* rhombohedral Bi$_2$Se$_3$: GLLB-SC (remark: doubtful) m$_h$* (harmonic average over directions) 0.170 m0; vs experiment: hole mass 0.12 m_e
* Ba$_4$Zr$_2$SnPbO$_{12}$ (I4/mmm): PBE (remark: doubtful) m$_h$* (harmonic average over directions) 1.335 m0
* antimonselite (Sb$_2$Se$_3$), nanosheet, 1-layer: PBEsol+D3 (remark: doubtful) m$_h$* (harmonic average over directions) 0.688 m0
* Cs$_2$Al$_2$S$_3$O (R$\bar{3}$m): PBE (remark: doubtful) m$_h$* (harmonic average over directions) 0.903 m0